Simulation summary

HSE06 + spin-orbit coupling gives Si0.375Ge0.625/Ge0.875Sn0.125 on Si0.25Ge0.75(110) an electron barrier from the first layer into the second of -0.200 eV, a hole barrier from the first layer into the second of -0.619 eV, a theoretical first layer's gap of 0.962 eV and a theoretical second layer's gap of 0.142 eV.
a dielectric-dependent hybrid + spin-orbit coupling gives the junction between NaNbO3 and NaSbO3 on a (001) Ba0.5Sr0.5TiO3 substrate (remark: this method failed a lab check: barrier for electrons) an electron barrier from the first layer into the second of -0.916 eV.
HSE06 + spin-orbit coupling gives In0.25Ga0.75As0.3125P0.6875/In0.375Al0.625As0.125P0.875 on GaAs(001) an electron barrier from the first layer into the second of -0.0563 eV, a hole barrier from the first layer into the second of 0.463 eV, a theoretical first layer's gap of 1.71 eV and a theoretical second layer's gap of 2.11 eV.
HSE06 + spin-orbit coupling predicts that the junction between In0.4375Ga0.5625As0.9375Sb0.0625 and InP on a (001) InP substrate has an electron barrier from the first layer into the second of 0.306 eV, a hole barrier from the first layer into the second of 0.539 eV, a theoretical first layer's gap of 0.539 eV and a theoretical second layer's gap of 1.38 eV.
HSE06 + spin-orbit coupling predicts that the junction between InxGa1−xSb (x = 0.1875) and In0.1875Al0.8125As0.1875Sb0.8125 on a (001) GaSb substrate has an electron barrier from the first layer into the second of 0.543 eV, a hole barrier from the first layer into the second of 0.489 eV and a theoretical first layer's gap of 0.425 eV.
HSE06 + spin-orbit coupling gives In0.3125Ga0.6875As0.125Sb0.875/In0.125Al0.875As0.5Sb0.5 on GaSb(001) an electron barrier from the first layer into the second of 0.485 eV, a hole barrier from the first layer into the second of 0.575 eV, a theoretical first layer's gap of 0.333 eV and a theoretical second layer's gap of 1.39 eV.
HSE06 + spin-orbit coupling predicts that the junction between InxGa1−xAs (x = 0.6875) and InxAl1−xAs (x = 0.4375) on a (001) In0.25Ga0.75As substrate has an electron barrier from the first layer into the second of 0.736 eV, a hole barrier from the first layer into the second of 0.390 eV, a theoretical first layer's gap of 0.505 eV and a theoretical second layer's gap of 1.63 eV.
a dielectric-dependent hybrid + spin-orbit coupling predicts that the junction between β-(AlxGa1−x)2O3 (x = 0.125) and β-(AlxGa1−x)2O3 (x = 0.75) on a (−201) β-AlGaO3 substrate has an electron barrier from the first layer into the second of 1.09 eV, a theoretical first layer's gap of 5.46 eV and a theoretical second layer's gap of 6.93 eV.
HSE06 + spin-orbit coupling predicts that the junction between AlxGa1−xN (x = 0.1875) and AlN on a (0001) Al0.1875Ga0.8125N substrate has an electron barrier from the first layer into the second of 1.14 eV, a theoretical first layer's gap of 3.60 eV and a theoretical second layer's gap of 5.18 eV.
HSE06 + spin-orbit coupling predicts that the junction between In0.375Ga0.625As0.125Sb0.875 and AlAs1−xSbx (x = 0.6875) on a (001) GaSb substrate has an electron barrier from the first layer into the second of 0.502 eV, a hole barrier from the first layer into the second of 0.565 eV, a theoretical first layer's gap of 0.300 eV and a theoretical second layer's gap of 1.37 eV.
HSE06 + spin-orbit coupling predicts that InAs/Al0.875Ga0.125As0.3125Sb0.6875 on GaSb(001) has an electron barrier from the first layer into the second of 1.21 eV, a hole barrier from the first layer into the second of -0.151 eV, a theoretical first layer's gap of 0.263 eV and a theoretical second layer's gap of 1.32 eV.
HSE06 + spin-orbit coupling predicts that the junction between GaN and InxGa1−xN (x = 0.375) on a (0001) In0.125Ga0.875N substrate has an electron barrier from the first layer into the second of -0.859 eV, a theoretical first layer's gap of 3.04 eV and a theoretical second layer's gap of 1.87 eV.